Crystal & Symmetry & Method & Result \\
\hline
hexagonal Ca₂Sn₃Zn & No. 194 & r2SCAN & N(EF) 0.10 per eV per atom \\
orthorhombic InLa₂Te & No. 47 & r²SCAN+rVV10 & mean Bader effective charge QB of La 1.41 e; mean Bader effective charge QB of In -1.40 e; mean Bader effective charge QB of Te -1.41 e \\
CsNa3P4O12·4H2O & Imm2 & r2SCAN & me* (DOS) 0.54 mₑ; conduction band effective density of states Nc at 300 K 9.9e+18 cm⁻³; splitting between the lowest and second-lowest conduction bands 2.20 eV; hole effective mass 20 mₑ; density-of-states mass md* for holes 17 mₑ; 300 K effective density of valence-band states NV 1.8e+21 cm⁻³ \\
hexagonal Co₃Ga₂Sm & No. 191 & r2SCAN & Sm 5d partial density of states at the Fermi level per eV per Sm atom 0.39; Co 3d partial density of states at the Fermi level per eV per Co atom 0.78; Ga 4s partial density of states at the Fermi level per eV per Ga atom 0.021; Ga 4p partial density of states at the Fermi level per eV per Ga atom 0.27 \\